First-principles data

r2SCAN meta-GGA gives Y on Al's site next to interstitial N in wurtzite AlN (P63mc) (charge -1, Cs symmetry, local vibrational mode: the 2nd highest of 2, mainly a stretch of Al-N) (remark: may lie within the host's longitudinal optical band) a change in harmonic vibrational frequency on ¹⁵N labelling of the ¹⁴N atom of the defect of -10.0 cm⁻¹ and a harmonic mode shift Δν on ¹⁵N labelling of one ¹⁴N site 1.49 Å away from the defect N of -10.0 cm⁻¹. r2SCAN meta-GGA gives the C(Si)–v(Si) complex in zincblende Si0.5Ge0.5 (an ordered alloy, charge +1, Cs symmetry, local vibrational mode: the 3rd highest of 3) (remark: the cell may be too small; may depend on the cell's size and k-points) a harmonic vibrational frequency shift on substituting ¹³C for the defect's ¹²C of -17.2 cm⁻¹. r2SCAN meta-GGA gives F on O's site next to Si on Ge's site in alpha-quartz GeO2 (P3121) (charge +1, C1 symmetry, local vibrational mode: the 6th highest of 9, in a phonon gap) (remark: its lab check passed, but had no case like this) a change in harmonic wavenumber when the defect's silicon-28 atom is replaced by silicon-30 of -1.1 cm⁻¹. r2SCAN meta-GGA predicts that the N(As)–Zn(Ga) complex in zincblende GaAs (charge -1, C3v symmetry, local vibrational mode: the 2nd highest of 2) has a change in harmonic vibrational frequency on ¹⁵N labelling of the ¹⁴N atom of the defect of -13.4 cm⁻¹. r2SCAN meta-GGA gives the C(O)–H(i) complex in o-HfO2 (Pca21) (charge +1, at a 3-fold site of O, C1 symmetry, local vibrational mode: the 3rd highest of 4, a bend or wag of H across its bond to C) a harmonic vibrational frequency shift on substituting ¹³C for the defect's ¹²C of -11.9 cm⁻¹. r2SCAN meta-GGA predicts that the N(O)–v(Sc) complex in bixbyite Sc2O3 (charge +1, C1 symmetry, local vibrational mode: the highest of 2) (remark: its lab check passed, but had no case like this) has a change in harmonic vibrational frequency on ¹⁵N labelling of the ¹⁴N atom of the defect of -19.5 cm⁻¹. r2SCAN meta-GGA gives the P(S)–v(Mo) complex in molybdenite (MoS2) (P63/mmc) (2H polytype, at the measured lattice, charge -3, C1 but nearly Cs symmetry, local vibrational mode: the highest of 2, mainly a stretch of S-P) (remark: the structure may be metastable in r2SCAN) a vibrational isotope shift Δν in the harmonic approximation with one S lying 2.08 Å from the defect's P changed from ³²S to ³⁴S of -7.5 cm⁻¹. r2SCAN meta-GGA gives Si on Ga's site next to a vacancy of Ga in zinc-blende GaP (F-43m) (charge -2, Cs symmetry, local vibrational mode: the 2nd highest of 4) a change in harmonic wavenumber when the defect's silicon-28 atom is replaced by silicon-30 of -7.5 cm⁻¹. r2SCAN meta-GGA gives N on O's site next to interstitial Li in wurtzite ZnO (P63mc) (charge 0, Cs symmetry, local vibrational mode: the 3rd highest of 6, mainly a stretch of Zn-N) (remark: its lab check passed, but had no case like this; may lie within the host's longitudinal optical band) a change in harmonic vibrational frequency on ¹⁵N labelling of the ¹⁴N atom of the defect of -15.2 cm⁻¹. r2SCAN meta-GGA gives the Ga(Ge)–Si(Ge) complex in diamond-cubic Ge (at the measured lattice, charge -1, C3v symmetry, local vibrational mode: the 2nd highest of 2, 2-fold degenerate) a change in harmonic wavenumber when the defect's silicon-28 atom is replaced by silicon-30 of -10.0 cm⁻¹. r2SCAN meta-GGA gives the Sc(Zr)–Si(Zr) complex in monoclinic ZrO2 (P21/c) (charge -1, C1 symmetry, local vibrational mode: the 3rd highest of 3, mainly a stretch of O-Si) (remark: its lab check passed, but had no case like this) a change in harmonic wavenumber when the defect's silicon-28 atom is replaced by silicon-30 of -10.1 cm⁻¹. r2SCAN meta-GGA predicts that the P(Si)–N(i) complex in 4H-SiC (4H polytype, charge +1, C1 symmetry, local vibrational mode: the 2nd highest of 4, mainly a stretch of C-P) has a harmonic wavenumber shift on replacing ¹²C with ¹³C at a neighboring site 1.36 Å from the defect N atom of -31.4 cm⁻¹. r2SCAN meta-GGA gives the N(O)–Ti(In) complex in cubic In2O3 (charge +3, C1 symmetry, local vibrational mode: the 2nd highest of 2 found about its light atoms, mainly a stretch of Ti-N) (remark: its lab check passed, but had no case like this; may lie within the host's longitudinal optical band) a change in harmonic vibrational frequency on ¹⁵N labelling of the ¹⁴N atom of the defect of -2.6 cm⁻¹ and a harmonic ν̃(⁴⁶Ti) − ν̃(⁴⁸Ti) with one Ti 1.98 Å from the defect's N substituted of 1.8 cm⁻¹. r2SCAN meta-GGA predicts that Be on In's site next to Mg on In's site in zinc-blende InP (F-43m) (charge 0, Cs symmetry, local vibrational mode: the 4th highest of 11 found about its light atoms, mainly a stretch of P-Mg) (remark: the defect has a further local mode, which wasn't calculated; further local modes may be missing) has a Δω_harm (²⁴Mg → ²⁶Mg at the defect Mg) of -6.4 cm⁻¹. r2SCAN meta-GGA predicts that the Ca(Ga)–Si(Ga) complex in wurtzite GaN (charge 0, C1 symmetry, local vibrational mode: the 8th highest of 9, in a phonon gap) (remark: its lab check passed, but had no case like this) has a change in harmonic wavenumber when the defect's silicon-28 atom is replaced by silicon-30 of -5.7 cm⁻¹. r2SCAN meta-GGA predicts that the N(O)–v(O) complex in cubic Y2O3 (Ia-3) (charge 0, C1 symmetry, local vibrational mode: the only one, mainly a stretch of Y-N) (remark: its lab check passed, but had no case like this; may lie within the host's longitudinal optical band) has a change in harmonic vibrational frequency on ¹⁵N labelling of the ¹⁴N atom of the defect of -13.5 cm⁻¹. r2SCAN meta-GGA gives N(O) in theta-Al2O3 (charge +2, at a 3-fold site of O, C1 symmetry, local vibrational mode: the only one, mainly a stretch of O-N) (remark: its lab check passed, but had no case like this) a change in harmonic vibrational frequency on ¹⁵N labelling of the ¹⁴N atom of the defect of -18.8 cm⁻¹ and a harmonic wavenumber shift Δν for ¹⁸O-for-¹⁶O substitution at one oxygen atom 1.40 Å from the defect's nitrogen of -23.8 cm⁻¹. r2SCAN meta-GGA gives the F(O)–La(Hf) complex in HfSiO4 (I41/amd) (charge 0, Cs symmetry, local vibrational mode: the only one, mainly a stretch of Si-F, in a phonon gap) (remark: its lab check passed, but had no case like this) a Δω_harm (²⁸Si→³⁰Si, one Si at 1.64 Å from defect F) of -8.1 cm⁻¹. r2SCAN meta-GGA predicts that the Ge(C)–C(i) complex in cubic diamond (C) (charge -1, Cs symmetry, local vibrational mode: the 5th highest of 5 found about its light atoms, mostly of atoms other than the defect's C) (remark: the defect has a further local mode, which wasn't calculated) has a harmonic vibrational frequency shift on substituting ¹³C for the defect's ¹²C of -2.0 cm⁻¹. r2SCAN meta-GGA predicts that the N(S)–N(S) complex in tungstenite (WS2) (P63/mmc) (2H polytype, at the measured lattice, charge 0, Cs symmetry, local vibrational mode: the 5th highest of 8, shared by the defect's N and N) has a ¹⁴N → ¹⁵N isotope shift of the harmonic frequency with both defect N atoms substituted of -18.3 cm⁻¹. r2SCAN meta-GGA gives a vacancy of In next to interstitial H in CuAu-I ordered InGaAs2 (P-4m2) (In and Ga in alternate (001) planes (the real alloy is mostly random), charge -2, Cs symmetry, local vibrational mode: the highest of 3, mainly a stretch of As-H) a H→D isotope shift of the defect's harmonic vibrational frequency of -620.5 cm⁻¹ and a ratio of harmonic wavenumbers before and after replacing the H atom in the defect with deuterium of 1.405. r2SCAN meta-GGA gives the Mg(Al)–N(O) complex in rhombohedral perovskite AlLaO3 (charge +4, C1 symmetry, local vibrational mode: the 2nd highest of 4 found about its light atoms, mainly a stretch of O-N) (remark: its lab check passed, but had no case like this) a change in harmonic vibrational frequency on ¹⁵N labelling of the ¹⁴N atom of the defect of -20.2 cm⁻¹ and a harmonic wavenumber shift Δν for ¹⁸O-for-¹⁶O substitution at one oxygen atom 1.30 Å from the defect's nitrogen of -22.0 cm⁻¹. r2SCAN meta-GGA predicts that the F(O)–Si(Hf) complex in ordered Hf0.5Zr0.5O2 (Pc) (polar orthorhombic phase, Hf and Zr in alternate (001) planes, charge +1, at a 3-fold site of O, C1 symmetry, local vibrational mode: the 3rd highest of 3, mostly of atoms other than the defect's Si and F) (remark: its lab check passed, but had no case like this) has a change in harmonic wavenumber when the defect's silicon-28 atom is replaced by silicon-30 of -0.7 cm⁻¹. r2SCAN meta-GGA predicts that the Re(W)–H(i) complex in 2H-WSe2 (2H polytype, at the measured lattice, charge +1, C2v symmetry, local vibrational mode: the highest of 3) has a H→D isotope shift of the defect's harmonic vibrational frequency of -416.4 cm⁻¹ and a ratio of harmonic wavenumbers before and after replacing the H atom in the defect with deuterium of 1.411. r2SCAN meta-GGA predicts that the Al(La)–H(i) complex in hexagonal La2O3 (charge -1, Cs symmetry, local vibrational mode: the highest of 7) has a H→D isotope shift of the defect's harmonic vibrational frequency of -294.8 cm⁻¹ and a ratio of harmonic wavenumbers before and after replacing the H atom in the defect with deuterium of 1.386.